transition-state theory on rev-vdW-DF2//r2SCAN+rVV10 (no better than guessing on published processes) run on H-terminated Si(100)-(2×1) (one H per dimer atom) vs. a-SiO2 (4.1 OH/nm²), initial uptake of Si2Cl6 after the inhibitor (dimethylamino)trimethylsilane (100 Pa; a full layer wherever it stays), precursor at 10 Pa (remark: this method missed its lab check on sticking probabilities; first steps on ideal surfaces, not a film's selectivity; one patch of a glass that a learned potential made; the limits are for a further step that takes 1 s or no time; the slab has a lower form; this approach missed its lab check on selectivity) finished: lower bound on log10 of the ratio of the uptake rate on H-terminated Si to that on SiO2 at 250 °C = 5.5, upper-bound log10 relative uptake rate on H-passivated Si with respect to SiO2 at 250 °C = 8.7